Simulation summary

The band of the bend of OH bonded to Si (mixed with the Si-O stretch of OH bonded to Si; motion of the slab's own bonds; one mode per cell) at the reacting site after the step O-HfBr3* + H → O-HfBr2* + HBr (earlier: HfBr4 binds at O-H and loses Br as HBr) on Q³ α-cristobalite SiO2(101) surface (4.9 SiOH nm⁻²) (slab model with a cell area of 1.6 nm²) was studied in rev-vdW-DF2 (remark: such values missed their lab check in r2SCAN+rVV10; the product may have lower forms), where its harmonic frequency equals 903 1/cm.
Within r2SCAN+rVV10, the band of the rock of CH3 bonded to Ga (2 modes per cell) at the reacting site after the step O-GaMe2* + H2O → O-GaMe(OH)* + CH4 (earlier: GaMe3 binds at O-H and loses Me as CH4) on amorphous InGaZnO4 with 6.9 OH per nm² (1.2 nm² cell) (remark: such values missed their lab check in r2SCAN+rVV10; one small patch, and a learned potential made the glass; the product may have lower forms) is found to have a harmonic band position averaged over modes with intensities as weights of 760 1/cm and a harmonic vibrational frequency upon H-to-D isotopic substitution of 583 1/cm.
The band of the C-H stretch of CH3 bonded to N (the lower in wavenumber of 2 such; one mode per cell) at the reacting site after the step Hf(NEtMe)4 → Hf(NEtMe)3* + NEtMe* on p(2×2) asymmetric-dimer phase of bare Ge(100) (slab model with a cell area of 1.3 nm²) was studied in r2SCAN+rVV10 (remark: the product may have lower forms), where its harmonic frequency equals 2897 1/cm, its anharmonic wavenumber estimated from a Morse potential equals 2760 1/cm and its harmonic vibrational frequency upon H-to-D isotopic substitution equals 2086 1/cm.
Within rev-vdW-DF2, the band of the umbrella of CH3 bonded to Si (3 modes per cell) at the reacting site after the step O-H* + SiMe3(NMe2) → O-SiMe3* + HNMe2 on hydroxylated hexagonal La2O3(0001) surface with 10.0 OH/nm² (slab model with a cell area of 1.2 nm²) (remark: such values missed their lab check in r2SCAN+rVV10; one of several forms of this termination; the product may have lower forms) is found to have a harmonic band position averaged over modes with intensities as weights of 1229 1/cm.
Within PBEsol, the band of the antisymmetric Mo-F stretch of F bonded to Mo (one mode per cell) at the reacting site before the step O-MoF5* + H2O → O-MoF4(OH)* + HF (earlier: MoF6 binds at O-H and loses F as HF) on (-111) facet of monoclinic HfO2 hydroxylated to 2.3 terminal and 2.3 bridging OH sites per nm² (slab model with a cell area of 1.3 nm²) (remark: such values missed their lab check in r2SCAN+rVV10; other bonds also changed, which the equation doesn't show) is found to have a harmonic frequency of 644 1/cm.
The band of the antisymmetric C-H stretch of CH3 bonded to N (the highest in wavenumber of 3 such; one mode per cell) at the reacting site after the step Hf(NMe2)4 → Hf(NMe2)3* + NMe2* on clean Ir(111) surface (slab model with a cell area of 1.0 nm²) was studied in PBEsol (remark: such values missed their lab check in r2SCAN+rVV10; the product may have lower forms), where its harmonic frequency equals 3035 1/cm.
Within rev-vdW-DF2, the band of the rock of CH3 bonded to N (the highest in wavenumber of 3 such; one mode per cell) at the reacting site before the step NMe2* → MeN=CH2* + H* (earlier: NMe2 is adsorbed alone) on clean Ru(0001) surface (slab model with a cell area of 1.0 nm²) (remark: such values missed their lab check in r2SCAN+rVV10) is found to have a harmonic frequency of 1168 1/cm.
Within HSE06-D3(BJ), the band of the bend of OH bonded to two Zr (mixed with the antisymmetric Zr-O stretch of OH bonded to two Zr; the 3rd highest in wavenumber of 4 such; 4 modes per cell) on hydroxylated monoclinic ZrO2(001), with 7.5 bridging OH per nm² (1.1 nm² cell) (remark: such values missed their lab check in r2SCAN+rVV10; less sure, as it couples to atoms that were held) is found to have a harmonic band position averaged over modes with intensities as weights of 588 1/cm.
Within r²SCAN, a silicon dopant on an antimony site next to a vacant antimony site in GaSb (charge +2, Cs symmetry, local vibrational mode: the 3rd highest of 3, mainly a stretch of Ga-Si) is found to have a harmonic vibrational frequency of 319 1/cm, a harmonic wavenumber for a supercell of 64 lattice sites with single-k-point sampling of 320 1/cm and a harmonic LVM frequency ω with ³⁰Si instead of ²⁸Si as the defect Si atom of 311 1/cm.
An aluminum dopant on a zinc site next to a vacant zinc site in ZnTe (charge -1, Cs symmetry, local vibrational mode: the 2nd highest of 3) was studied in r²SCAN, where its harmonic vibrational frequency equals 291 1/cm and its harmonic wavenumber for a supercell of 64 lattice sites with single-k-point sampling equals 293 1/cm.
The band of the symmetric W-O stretch of O bonded to Mo and three W (one mode per cell) at the reacting site after the step MoO2Cl* → MoO2* + Cl* (earlier: MoO2Cl2 dissociates at its bond to Cl) on clean W(110) surface (slab model with a cell area of 1.1 nm²) was studied in PBEsol (remark: such values missed their lab check in r2SCAN+rVV10; other bonds also changed, which the equation doesn't show; the product may have lower forms), where its harmonic frequency equals 478 1/cm.
N on S's site in zinc-blende ZnS (space group F-43m) (charge -1, Td symmetry, local vibrational mode: the 2nd highest of 2, mostly of atoms other than the defect's N, in a phonon gap) was studied in PBEsol at r2SCAN's lattice (remark: its lab check passed, but had no case like this), where its harmonic wavenumber for a supercell of 64 lattice sites with single-k-point sampling equals 234 1/cm.
A silicon dopant on a germanium site next to a silicon dopant on a germanium site in α-quartz GeO2 (space group P3121) (charge 0, C1 symmetry, local vibrational mode: the 2nd highest of 16) was studied in r²SCAN (remark: its lab check passed, but had no case like this), where its harmonic vibrational frequency equals 1045 1/cm and its harmonic LVM frequency (²⁸Si → ³⁰Si at both defect Si atoms) equals 1041 1/cm.
The band of the O-H stretch of hydrogen-bonded OH bonded to two Al (one mode per cell) at the reacting site before the step O-H* + Si(nPr)Cl3 → O-Si(nPr)Cl2* + HCl on hydroxylated α-Al2O3(0001), with 15.3 bridging OH per nm² (1.4 nm² cell) was studied in r2SCAN+rVV10 (remark: such values missed their lab check in r2SCAN+rVV10), where its harmonic frequency equals 3584 1/cm and its harmonic vibrational frequency upon H-to-D isotopic substitution equals 2609 1/cm.
A gain peak (mostly the Si-H stretch of SiH bonded to three Si) in the infrared difference spectrum (after less before, reacting groups only, field normal to the surface, 20 cm-1 line width) of the step Ge2H6(g) → GeH3* + GeH3* (at two bonded surface atoms (bare Si and bare Ge)) on otherwise H-passivated (110) surface of Si (slab model with a cell area of 1.3 nm²) was studied in r2SCAN+rVV10 (remark: the product may have lower forms), where its harmonic frequency equals 2179 1/cm.
Within PBEsol at r2SCAN's lattice, a copper dopant on a gallium site next to a silicon dopant on a gallium site in GaAs (charge -1, Cs symmetry, local vibrational mode: the highest of 3) is found to have a harmonic wavenumber for a supercell of 64 lattice sites with single-k-point sampling of 368 1/cm.
The band of the C-H stretch of CH3 bonded to N (the 3rd highest in wavenumber of 3 such; 2 modes per cell) at the reacting site after the step SiMe3(NMe2) → SiMe3* + NMe2* on clean MgO(100) slab (slab model with a cell area of 1.4 nm²) was studied in r2SCAN+rVV10 (remark: such values missed their lab check in r2SCAN+rVV10; the product may have lower forms), where its harmonic band position averaged over modes with intensities as weights equals 2691 1/cm, its anharmonic wavenumber estimated from a Morse potential equals 2560 1/cm and its harmonic vibrational frequency upon H-to-D isotopic substitution equals 1961 1/cm.
Within r2SCAN+rVV10, a loss peak (mostly the scissor of NH2 bonded to Si) in the infrared difference spectrum (after less before, reacting groups only, field normal to the surface, 20 cm-1 line width) of the step N-H* + Ru(EtCp)(dmpd) → N-Ru(EtCp)* + Hdmpd (dmpd = 2,4-dimethylpentadienyl) on (0001) surface of β-Si3N4 bearing 6.0 NH2 and 6.0 NH per square nanometer (slab model with a cell area of 1.5 nm²) (remark: such values missed their lab check in r2SCAN+rVV10; the product may have lower forms) is found to have a harmonic frequency of 1533 1/cm.
Within r²SCAN, a germanium dopant on an yttrium site next to a silicon dopant on an yttrium site in cubic Y2O3 (charge +2, C1 symmetry, local vibrational mode: the 4th highest of 4 found about its light atoms) (remark: its lab check passed, but had no case like this) is found to have a harmonic vibrational frequency of 729 1/cm and a harmonic LVM frequency ω with ³⁰Si instead of ²⁸Si as the defect Si atom of 725 1/cm.
The band of the C-H stretch of CH3 bonded to N (mixed with the symmetric C-H stretch of CH3 bonded to Si; 2 modes per cell) at the reacting site after the step SiMe3(NMe2) → SiMe3* + NMe2* on clean Cu(111) surface (slab model with a cell area of 0.9 nm²) was studied in PBEsol (remark: such values missed their lab check in r2SCAN+rVV10; the product may have lower forms), where its harmonic band position averaged over modes with intensities as weights equals 2896 1/cm.
C on S's site next to Re on Mo's site in 2H-MoS2 (space group P63/mmc) (2H polytype, at the measured lattice, charge 0, Cs symmetry, local vibrational mode: the 2nd highest of 3) was studied in RPBE, where its harmonic vibrational frequency equals 589 1/cm.
A nitrogen dopant on an oxygen site next to a zinc dopant on an indium site in bixbyite In2O3 (space group Ia-3) (charge +4, C1 symmetry, local vibrational mode: the 3rd highest of 4 found about its light atoms) was studied in RPBE at r2SCAN's lattice (remark: its lab check passed, but had no case like this; the defect has a further local mode, which wasn't calculated), where its harmonic vibrational frequency equals 772 1/cm.
A vacant indium site next to hydrogen at an interstitial site in CuAu-I ordered In0.5Ga0.5As (In and Ga in alternate (001) planes (the real alloy is mostly random), charge -2, Cs symmetry, local vibrational mode: the highest of 3, mainly a stretch of As-H) was studied in r²SCAN, where its harmonic vibrational frequency equals 2154 1/cm, its harmonic wavenumber for a supercell of 64 lattice sites with single-k-point sampling equals 2187 1/cm and its ω_harm (defect H → D) equals 1533 1/cm.
Within HSE06 at r2SCAN's lattice, C on O's site next to N on O's site in β-Ga2O3 (space group C2/m) (charge +1, at a 3-fold site of O, C1 symmetry, local vibrational mode: the 2nd highest of 2) (remark: its lab check passed, but had no case like this; may lie within the host's longitudinal optical band) is found to have a harmonic vibrational frequency of 836 1/cm.
Within r²SCAN, Al on Zn's site next to Cu on Zn's site in wurtzite ZnO (space group P63mc) (charge +1, Cs symmetry, local vibrational mode: the 2nd highest of 7) (remark: its lab check passed, but had no case like this) is found to have a harmonic vibrational frequency of 690 1/cm.
Within r²SCAN, a boron interstitial in cubic BN (charge 0, C2v symmetry, local vibrational mode: the 3rd highest of 3) (remark: may lie within the host's longitudinal optical band) is found to have a harmonic vibrational frequency of 1361 1/cm and a harmonic local-mode frequency with boron-10 substituted for the defect's boron-11 atom of 1391 1/cm.
A sodium dopant on a calcium site next to a fluorine interstitial in cubic CaF2 (charge 0, Cs symmetry, local vibrational mode: the highest of 3, an asymmetric F-F-F stretch) was studied in RPBE at r2SCAN's lattice (remark: the structure may be metastable in r2SCAN; the structure changed as it relaxed), where its harmonic wavenumber for a supercell of 72 lattice sites with single-k-point sampling equals 602 1/cm.
Sc on Al's site next to interstitial N in wurtzite AlN (space group P63mc) (charge +1, Cs symmetry, local vibrational mode: the only one, mainly a stretch of N-N) was studied in HSE06 at r2SCAN's lattice, where its harmonic vibrational frequency equals 1664 1/cm.
C on Si's site next to Ti on Si's site in 4H-SiC (space group P63mc) (4H polytype, charge -1, C1 symmetry, local vibrational mode: the highest of 5, mostly of atoms other than the defect's C, in a phonon gap) was studied in HSE06 at r2SCAN's lattice (remark: its lab check passed, but had no case like this), where its harmonic wavenumber for a supercell of 96 lattice sites with single-k-point sampling equals 718 1/cm.
Within rev-vdW-DF2, the band of the umbrella of CH3 bonded to C (mixed with the antisymmetric deformation of CH3 bonded to C; the higher in wavenumber of 2 such; one mode per cell) at the reacting site before the step Et* → CH2=CH2* + H* (earlier: Et is adsorbed alone) on clean Mo(110) surface (slab model with a cell area of 1.1 nm²) (remark: such values missed their lab check in r2SCAN+rVV10) is found to have a harmonic frequency of 1528 1/cm.